Simulation summary

Within DFT (r2SCAN), a Ga atom (bonded to 4 O; 3.04 Å from the defect) at an O vacancy holding one H (charge -1; as H on metal; the missing O was bonded to 1 Ga and 2 Zn; nearest metals Zn at 1.5 Å, Ga at 1.6 Å, Zn at 1.9 Å, Ga at 3.2 Å and Zn at 3.2 Å) in amorphous Ga-Zn mixed oxide with a molar Ga-to-Zn ratio of 1:2 (remark: not checked against measurements; a learned potential made the glass; metals trap two of the electrons, and in HSE06 such forms are almost never as stable as charge +1; without the cell's charged background, about 0.2 eV higher per unit of positive charge; with the core hole its sign may differ) is found to have an initial-state Ga 1s binding-energy shift (relative to its element's mean in the defect-free film) of -0.28 eV and an initial-state Ga 1s binding-energy shift (relative to the same atom without the defect) of -0.09 eV.
A Ga atom (bonded to 4 O; 3.73 Å from the defect) at interstitial H (charge -1; as H on metal; nearest metals Ga at 1.5 Å, Ga at 2.6 Å, Ga at 2.8 Å, Ga at 3.1 Å and Zn at 3.1 Å) in amorphous Ga-Zn mixed oxide with a molar Ga-to-Zn ratio of 2:1 was studied in DFT (r2SCAN) (remark: not checked against measurements; a learned potential made the glass; usually not the lowest form at this charge; includes a lasting rearrangement of the glass; without the cell's charged background, about 0.2 eV higher per unit of positive charge; with the core hole its sign may differ), where its initial-state Ga 1s binding-energy shift (relative to its element's mean in the defect-free film) equals -0.02 eV and its initial-state Ga 1s binding-energy shift (relative to the same atom without the defect) equals -0.18 eV.
A Ga atom (bonded to 4 O; 3.36 Å from the defect) at an O vacancy holding one H (charge -1; as H on metal; the missing O was bonded to 2 Ga and 1 Zn; nearest metals Ga at 1.5 Å, Ga at 1.6 Å, Zn at 2.0 Å, Ga at 3.5 Å and Zn at 3.5 Å) in amorphous In-Ga-Zn oxide (In:Ga:Zn = 1:3:2) was studied in DFT (r2SCAN) (remark: not checked against measurements; a learned potential made the glass; metals trap two of the electrons, and in HSE06 such forms are almost never as stable as charge +1; without the cell's charged background, about 0.2 eV higher per unit of positive charge; with the core hole its sign may differ), where its initial-state Ga 1s binding-energy shift (relative to its element's mean in the defect-free film) equals 0.12 eV and its initial-state Ga 1s binding-energy shift (relative to the same atom without the defect) equals -0.09 eV.
A Ga atom (with a share of the trapped electrons; neighbours O at 1.85, 1.86 and 1.94 Å; nearest metal Ga at 2.31 Å; 1.98 Å from the defect) at an O vacancy holding one H (charge -1; as H on metal; the missing O was bonded to 2 Ga and 1 Zn; nearest metals Ga at 1.4 Å, Ga at 2.0 Å, Zn at 2.0 Å, Ga at 3.3 Å and Ga at 3.5 Å) in amorphous Ga-Zn oxide (Ga:Zn = 1:1) was studied in DFT (r2SCAN) (remark: not checked against measurements; a learned potential made the glass; metals trap two of the electrons; includes a lasting rearrangement of the glass; without the cell's charged background, about 0.2 eV higher per unit of positive charge; with the core hole its sign may differ), where its initial-state Ga 1s binding-energy shift (relative to its element's mean in the defect-free film) equals -0.26 eV and its initial-state Ga 1s binding-energy shift (relative to the same atom without the defect) equals -0.34 eV.